First-principles data

Q: What does r2SCAN+SOC give for In on the Sn site (In_Sn) in SnZr3 (space group Pm-3m, No. 221) (sublattice concentration 1/8)?
A: The mean density of states in a window of roughly ±0.4 eV centred on E_F is 1.111 states/eV per atom.

Task: estimate the DFT-PBEsol result for Ir3RuW4 (space group Fmm2, No. 42).
Answer: volume per atom 14.7 Å³ per atom

Task: estimate the r2SCAN+SOC result for Nb2Mo4IrRh (space group Pm).
Answer: mean density of states in a window of roughly ±0.4 eV centred on E_F 0.992 states/eV per atom

Task: estimate the hybrid DFT (HSE06) result for PtNi2Cu3 (space group P3m1) (remark: doubtful: it includes the strain energy of another functional's geometry).
Answer: ΔE_f -0.04 eV atom⁻¹